Computed values

Cu3Pt2Co (space group Cmcm) by DFT (LDA) (remark: doubtful: it includes the strain energy of another functional's geometry) => mixing energy relative to CoCu and PtCu in the P63/mmc structure 20.83 meV atom⁻¹